Within optB88-vdW//rev-vdW-DF2, CO/RuSi(110), CsCl-type, Ru/Si-terminated surface (A = 0.97 nm²) (remark: not checked against measurements; a forced packing, past saturation) is found to have a mean adsorption energy per adsorbate at 13.4 per nm² (negative values mean binding) of -0.80 eV and a mean adsorption energy per adsorbate at 14.4 per nm² (negative values mean binding) of -0.63 eV.

Within PBE0-D3(BJ)//ωB97X-D3(BJ), the gas-phase dissociative ionization e⁻ + Si(NMe2)3(OMe) → Si(NMe2)3 + OCH3⁺ (rearranged) + 2 e⁻ (remark: not checked against measurements) is found to have a minimum energy thermochemically required for the reaction at 0 K of 12.23 eV.

Within HSE06 hybrid DFT, defect complex of an oxygen vacancy and an added nitrogen atom near the a-Al$_{2}$O$_{3}$/a-InGaZnO$_{4}$ heterointerface (within non-crystalline InGaZnO$_{4}$, 0.2 Å from interface no. 1) (remark: one site in one model; a lower structure may be missing; includes a wider rearrangement of the stack; not checked against measurements) is found to have a passivation reaction energy referenced to N$_{2}$ molecules, with the Fermi level at mid-gap of amorphous InGaZnO$_{4}$ (negative = exothermic) of 0.92 eV and a passivation reaction energy with NH$_{3}$ as source and 3/2 H$_{2}$ as by-product, E$_{F}$ at mid-gap of amorphous InGaZnO$_{4}$ (negative if exothermic) of 2.03 eV.

An O atom (neighbours Ga at 1.84 Å (which has 4 O), Ga at 1.85 Å (3 O), Zn at 1.93 Å (4 O); 3.35 Å from the defect) at an O vacancy holding one H (charge 0; as H on metal; the missing O was bonded to 2 Ga and 1 Zn; nearest metals Zn at 1.8 Å, Ga at 1.9 Å, Ga at 1.9 Å, Zn at 3.2 Å and In at 3.3 Å) in InGaZnO$_{4}$ (amorphous) was studied in LAK on r2SCAN geometries (remark: a learned potential made the glass; it may ionize in a larger cell; this form is never the stable one in HSE06), where its s-projected atomic spin population (PAW sphere) equals 0.008 electrons and its p spin population ρ$_{p}$ inside the atom's PAW sphere equals 0.070 electrons.

Within ωB97M-V//r2SCAN+rVV10, tetrakis(dimethylamido)hafnium adsorbed on a full inhibitor layer of 1,3-dimethylimidazol-2-ylidene (bound by IMe + H* → C5H9N2*; 0.8 per nm²) on amorphous HfO2 with 6.7 OH per nm² (1.19 nm² cell) (remark: not checked against measurements; crowded by its periodic images; one patch of a glass that a learned potential made) is found to have a ΔE$_{ads}$ for the molecularly adsorbed state (negative = stable) of -2.40 eV.

Within r2SCAN with semicore states, an In atom (bonded to 5 O at 2.06 to 2.16 Å) in non-crystalline In-Zn oxide of metal composition In:Zn = 5:1 (quenched sample no. 2, free of defects) (remark: such values missed their lab check, which had only other elements; a learned potential made the glass) is found to have a C_Q(¹¹⁵In) of -60 MHz.

1T-SnS$_{2}$ monolayer, free-standing, with one top-side S point vacancy and one Mg atom was studied in RPBE on r2SCAN+rVV10 geometries (remark: the same calculation in r2SCAN+rVV10 missed its lab check; a lower state that displaces an atom of the sheet isn't counted), where its binding energy at the most stable site, relative to the free atom (positive = bound) equals 3.37 eV and its energy of the lowest-energy site referenced to the adatom on the pristine sheet equals -1.63 eV.

A Si atom (bonded to 1 H at 1.49 Å, 1 O at 1.64 Å and 2 Si at 2.32 to 2.33 Å; 0.6 Å into the Si from the interface) in a stack of HfO$_{2}$ on (001)-oriented Si was studied in r2SCAN ΔSCF on HSE06 geometries (remark: atoms' shifts narrowly missed their lab check; one small model of the interface; the frozen core made Si's shifts 12% too large in test molecules), where its Si 2p core-level shift with respect to the mean binding energy in the silicon interior equals 0.91 eV.

Within ωB97X-D3(BJ), the vapor-phase conversion of MoOCl$_{4}$ and Zn(C$_{2}$H$_{5}$)$_{2}$ into MoO(C$_{2}$H$_{5}$)Cl$_{3}$ and Zn(C$_{2}$H$_{5}$)Cl by exchange of ligands is found to have an entropy change of the reaction at 298 K and 1 bar of -1.5 J/(mol K) and a zero-point energy correction to the reaction enthalpy of 4.3 kJ/mol.

Within r2SCAN + Boltzmann transport with a constant relaxation time, Y$_{5}$Si$_{3}$H in P6$_{3}$/mcm (r2SCAN-relaxed structure) (remark: this method missed its lab check on Hall coefficients for a constant mean free path; a lower, magnetic state may exist; the mean Hall coefficient's sign depends on the scattering that is assumed; so anisotropic that a polycrystal's value can lie far from the mean) is found to have an ordinary R$_{H}$ at 295 K (H ∥ a, low-field limit, negative if electron-like) of -13.4 ×10⁻¹⁰ m³/C, a low-field ordinary Hall coeff. (295 K, B ∥ c, n-type negative) of 24.5 ×10⁻¹⁰ m³/C and a low-field ordinary Hall constant at 295 K, averaged over field directions (positive if hole-like) of -0.794 ×10⁻¹⁰ m³/C.

Within RPBE-D3//r2SCAN+rVV10, TaF$_{5}$ on β-Si$_{3}$N$_{4}$(0001) with surface coverages of 6.0 NH$_{2}$/nm² and 6.0 NH/nm² (adsorbed as the whole molecule, 0.67 per square nanometre) (remark: not checked against measurements; counts from the monomer, though the vapour can be largely dimers) is found to have an adsorption energy, defined as E(adsorbate/surface) − E(surface) − E(free adsorbate) of -1.69 eV.

Within ωB97X-D3(BJ), gaseous GeH2Ph (name: dihydrido(phenyl)germanium) is found to have a Hirshfeld partial charge on germanium of 0.20 e, a Hirshfeld partial charge of each terminal H ligand at the Ge center of -0.06 e, a Hirshfeld charge on the phenyl ligand of -0.08 e, a net Hirshfeld spin population at the Ge site of 0.77, a Hirshfeld atomic spin population of each lone hydrogen atom on the central germanium of 0.05 and a Hirshfeld spin population on the phenyl ligand of 0.13.